* In3 Mg1 (Pm-3m, #221): r2SCAN (remark: without LO-TO splitting) highest zone-center phonon frequency 162 cm-1
* Ag2 In3 Y2 (C2/m, #12): PET-OMat-S (machine-learned potential) formation energy -0.35 eV/atom
* Co3 In12 Ni1 (Amm2, #38), P = 6 GPa: PBEsol volume 18.9 Å³/atom
* Ba2Na2Te2Se (C2/m): r2SCAN formation energy -1.67 eV/atom